With r2SCAN+rVV10, we obtain for one C atom on free-standing monolayer h-BN with a four-atom hole (one B and its three neighbours) (remark: r2SCAN+rVV10 missed the one such barrier measured; bonds of the sheet break open; the top is no saddle, but the path's highest minimum; only between two bound sites, not for getting free; leaving the opening costs more) a barrier to pass through the sheet from where it lands of 0.00 eV.
Calculations on the elementary step chd* → cyclo[CH2CHCHCHCHCH]* + H* on Mo(110) with coadsorbed Br at 5.3 per nm² (1.12 nm² cell, chd: 1,3-cyclohexadiene) with harmonic transition-state theory on rev-vdW-DF2 (remark: this method missed its lab check on clean surfaces' barriers; the layer rearranges into a higher form than its reference, and a lower one may exist; may be too fast, as any rise to the separated fragments isn't counted) yield a log10 of the forward rate constant in s⁻¹ (200 °C) of 11.8, a log10 of the forward rate constant in s⁻¹ (300 °C) of 12.1 and a log10 of the forward rate constant in s⁻¹ (400 °C) of 12.3.
Calculations on Al on Hf's site next to Ti on Hf's site in monoclinic HfO2 (space group P21/c) (charge -1, atom: O with 1 Al at 1.85 Å, 1 Ti at 2.01 Å and 1 Hf at 2.04 Å, 1.8 Å from the defect) with HSE06 ΔSCF on r2SCAN geometries (remark: such values missed their lab check) yield a core-level O 1s binding-energy shift (relative to the same site in the perfect crystal) of -0.29 eV and a core-level O 1s binding-energy shift (relative to the mean over O's sites in the perfect crystal) of -0.55 eV.
With ωB97X-D3(BJ), we obtain for the gas-phase ligand-exchange TS for WO2Cl2 + BBr3 → WO2BrCl + BBr2Cl (step 2 of the 2-step singlet mechanism) a magnitude of the imaginary frequency of 131 cm-1 and a total Hirshfeld charge on the first reactant's atoms of 0.03 e.
Calculations on [RuBr2(H2O)4]+ in aqueous media (S = 1/2 state in an octahedral environment) with B3LYP-D4/C-PCM with no outer waters yield a shortest bond length from Ru to Br of 2.461 Å, a longest bond length from Ru to Br of 2.466 Å, a shortest bond length from Ru to water of 2.105 Å and a longest bond length from Ru to water of 2.116 Å.
Calculations on a Ge dangling bond (backed by three Ge) near the interface of GeO2 on Ge(001) (0.9 Å into the Ge from interface 1, total charge 0, reaction: Ge-Cl + H2O → Ge-OH + HCl) with HISS + transition-state theory with a kT/h prefactor (remark: one path at one site in one model; the products have a lower arrangement; not checked against measurements) yield a log10 of the zero-point-corrected reverse rate per second (at 125 °C) of 9.8 and a log10 of the zero-point-corrected reverse rate per second (at 400 °C) of 11.3.
Calculations on a vacant O site with 2 additional H near the a-HfO2/a-SiO2 interface (model #2) (in the amorphous HfO2, 1.0 Å away from interface 1) with hybrid DFT (HSE06) (remark: one site in one model; a lower structure may be missing; the passivant doesn't stay bonded at the defect; a nearby site is lower; a lower state of another sort isn't counted; not checked against measurements) yield a binding energy (positive if bound) relative to 2 free H atoms (Fermi level at the VBM of amorphous HfO2) of 10.49 eV and a binding energy (positive if bound) relative to 2 free H atoms (Fermi level at mid-gap of amorphous HfO2) of 4.94 eV.
With G0W0@ωB97X-D3(BJ)//ωB97X-D3(BJ), we obtain for gaseous Ni(vtms)(CO)2 (name: dicarbonyl(vinyltrimethylsilane)nickel) (remark: not checked against measurements) a binding energy of occupied level 1 (counted from the highest, with levels of like energy grouped) of 8.1 eV, a binding energy of occupied level 2 (counted from the highest, with levels of like energy grouped) of 8.1 eV, a binding energy of occupied level 3 (counted from the highest, with levels of like energy grouped) of 8.3 eV, a binding energy of occupied level 4 (counted from the highest, with levels of like energy grouped) of 8.4 eV, a binding energy of occupied level 5 (counted from the highest, with levels of like energy grouped) of 10.3 eV and a binding energy of occupied level 6 (counted from the highest, with levels of like energy grouped) of 10.9 eV.
Calculations on an ordered monolayer of the thiol C4H10S (R-SH → RS* + ½ H2, R = butyl) on bare (110) surface of RuAl (surface density 3.99 molecules per nm², 1 in each cell) with rev-vdW-DF2 (remark: not checked against measurements; r2SCAN+rVV10's magnetism here may be an artefact) yield a reaction energy per molecule (from the uncoated surface and the gas, negative if favourable) of -2.46 eV, a reaction energy per area (from the uncoated surface and the gas, negative if favourable) of -9.8 eV/nm² and a work function of the uncoated surface of 4.95 eV.
Calculations on Al_{i} in boron nitride (BN) (space group F-43m, cubic) (+1 charge state, 1 × 10²⁰ defects per cm³, excluding phonon scattering by free carriers) with r2SCAN + T-matrix and Boltzmann transport (remark: this method missed its lab check on dopants that give free carriers; the defect's scattering is probably a little low) yield a lattice thermal conductivity at 200 K of 325 W/(m K), a lattice thermal conductivity at 400 K of 202 W/(m K) and a lattice thermal conductivity at 600 K of 183 W/(m K).
With ωB97M-V//ωB97X-D3(BJ), we obtain for gaseous Ni(CO)3(PMe3) (name: tricarbonyl(trimethylphosphine)nickel) (remark: not checked against measurements; the ion is at best metastable) an anion vertical detachment energy (the anion is in loosely held pieces) of 1.22 eV.
With r2SCAN on HSE06 geometries, we obtain for C on O's site next to Si on Al's site in alpha-Al2O3 (space group R-3c) (charge +1, spin 1, about C1 symmetry, nucleus: Al with 5 O at 1.83 to 2.03 Å and 1 C at 2.14 Å, 2.14 Å from the atom with the most spin) a quadrupole coupling eQVzz/h of ²⁷Al of 3.15 MHz and a net spin on the atom (in its Voronoi cell) of 0.034 electrons.
With transition-state theory on RPBE//r2SCAN+rVV10, we obtain for the reaction H2O → OH* + H* (dissociative adsorption) on clean anatase TiO2(101) (slab area 1.16 nm² per cell) (remark: r2SCAN+rVV10 missed its lab check on barriers) a log10 of the rate constant of crossing the barrier in s⁻¹ (from the adsorbed state, 400 °C) of 8.4.
Calculations on Li_{Ga} in gallium(III) nitride (GaN) (charge -2, C3v symmetry, atom: the defect's Li, with 4 N as neighbours) with DFT (r2SCAN) yield a single-atom (Einstein) wavenumber (stiffest axis, with all other atoms held) of 479 cm-1, a single-atom (Einstein) wavenumber (middle axis, with all other atoms held) of 478 cm-1 and a single-atom (Einstein) wavenumber (softest axis, with all other atoms held) of 460 cm-1.
Calculations on InAlP2 (P-4m2) with C replacing 1.56% of the P atoms, i.e. 3.4×10²⁰ C atoms per cm³ (ordered alloy supercell, periodic charge-neutral doping, pristine r2SCAN lattice constants, SOC not included) with TASK on r2SCAN geometries (remark: the same calculation in HSE06 missed its lab check; the band edge that is followed isn't the host's outermost in this method) yield a calculated change in the band gap on doping (between the host-like band edges) of -0.013 eV.
Calculations on BCl3 on β-Si3N4(0001) (6.0 Si-H/nm², 6.0 NH/nm²) (molecular adsorbate, areal density 0.67 nm⁻²) with rev-vdW-DF2//r2SCAN+rVV10 (remark: not checked against measurements) yield an adsorption energy (negative if bound) of -0.52 eV.